Ta3Si4C5Ge2 [Cm, #8] was studied in DFT-PBEsol, where its formation energy equals 0.06 eV atom⁻¹.
Within PET-OMat-S (machine-learned potential), NiMo3 [R-3m] is found to have a formation energy of 0.22 eV atom⁻¹.
TiHfPb2O6 [I4/m, #87] was studied in DFT-PBE, where its formation energy equals -2.44 eV atom⁻¹.
Within DFT-PBEsol, ReTaS2Se2 [P-6m2, #187] (remark: doubtful: it includes the strain energy of another functional's geometry) is found to have a formation energy of -0.59 eV atom⁻¹.
CrWP2I2 [P-6m2, #187] was studied in PET-OMat-S (machine-learned potential) (remark: doubtful: it includes the strain energy of another functional's geometry), where its formation energy equals 0.39 eV atom⁻¹.
WTiCSi [R3m] was studied in DFT-PBEsol (remark: doubtful: it includes the strain energy of another functional's geometry), where its formation energy equals -0.41 eV atom⁻¹.
ZrHfPb2O6 [P4/mmm, #123] was studied in DFT-PBE (remark: doubtful: it includes the strain energy of another functional's geometry), where its formation energy equals -2.44 eV atom⁻¹.
Within MACE-MPA-0 (machine-learned potential), AsVSe4 [P-6m2, #187] (remark: doubtful: it includes the strain energy of another functional's geometry) is found to have a formation energy of -0.21 eV atom⁻¹.